Calculated properties

single-layer SnSe with the SnS-type structure, at -2% biaxial strain, uniform polarization reversal at fixed lattice, s is the path length over all atoms
functional: r2SCAN+rVV10
remark: not checked against measurements
ΔE at s = 0.08 Å relative to the starting configuration: 2.2 meV per 4-atom cell
ΔE at s = 0.15 Å relative to the starting configuration: 9.7 meV per 4-atom cell
ΔE at s = 0.23 Å relative to the starting configuration: 24.2 meV per 4-atom cell
ΔE at s = 0.31 Å relative to the starting configuration: 35.0 meV per 4-atom cell
ΔE at s = 0.39 Å relative to the starting configuration: 38.7 meV per 4-atom cell